Computed values

crystal & symmetry & system & functional & remark & equilibrium E$_a$ for diffusion via vacancies, from the ground-state site [eV] \\
\hline
Os & P63/mmc & dissolved Ni & DFT (r2SCAN) & this method missed its lab check on differences between solutes & 5.87 \\
Ir & Fm-3m, no. 225 & Rh in solid solution & RPBE on r2SCAN geometries & the same calculation in r2SCAN missed its lab check on differences between solutes & 3.91 \\
Hf & P6$_3$/mmc, no. 194 & Cr in solid solution & PBEsol on r2SCAN geometries & the same calculation in r2SCAN missed its lab check on differences between solutes & 3.18 \\
Nb & Im-3m, no. 229 & Sc in solid solution & PBEsol on r2SCAN geometries & the same calculation in r2SCAN missed its lab check on differences between solutes & 3.03 \\
Re & P6$_3$/mmc, no. 194 & Zr in solid solution & DFT (r2SCAN) & this method missed its lab check on differences between solutes & 4.29 \\
Au & Fm-3m & dissolved Sb & DFT (r2SCAN) & this method missed its lab check on differences between solutes & 0.77 \\
W & Im-3m, no. 229 & La in solid solution & optB86b-vdW on r2SCAN geometries & the same calculation in r2SCAN missed its lab check on differences between solutes; may not be converged with the cell's size; this route is in doubt & 4.53 \\
Zr & P6$_3$/mmc, no. 194 & Hf in solid solution & optB86b-vdW on r2SCAN geometries & the same calculation in r2SCAN missed its lab check on differences between solutes & 2.91 \\
Ti & P6$_3$/mmc, no. 194 & Na in solid solution & optB86b-vdW on r2SCAN geometries & the same calculation in r2SCAN missed its lab check on differences between solutes; this route is in doubt & 2.51 \\